formula & space group & case & functional & mean outward shift of the defect site's first shell of neighbours [Å] & largest shift of a host atom [Å] \\
\hline
RhPtO$_{4}$ & Cmmm & neutral oxygen monovacancy (next to 2 Pt and 1 Rh), 24-atom host supercell & GGA-PBEsol & -0.046 & 0.076 \\